Calculated properties

Mg2 Na1 in Cmcm, orthorhombic
functional: PET-OMAD-S (machine-learned potential)
bulk modulus: 22 GPa

NaCl-type BaSe, at 6 GPa
functional: PBEsol
direction-averaged hole mass mh (harmonic mean): 0.417 m_e
VRH shear modulus G: 26.50 GPa
Young's modulus (Voigt–Reuss–Hill average): 70.08 GPa
stiffness matrix element C11: 158.1 GPa
stiffness matrix element C12: 19.66 GPa

2H-SnS2, -0.75% biaxial strain in the (0001) plane
functional: LDA
conduction-band effective mass: 0.35 m_e

IrPtNiAl3 in P4mm
functional: PET-OMat-S (machine-learned potential)
cell volume per atom: 13.5 Å^3/atom